Calculated properties

Within r2SCAN, Bi4Pb3Pd3 (P4/m, #83) (slab: large) (remark: +1.09 eV on another face) is found to have an adsorption energy of H less that of CO by r2SCAN of 1.38 eV.

Within r2SCAN, IrNiSi4 (Aea2, #41) (remark: +0.87 eV on another face) is found to have an adsorption energy of H less that of CO by r2SCAN of 0.43 eV.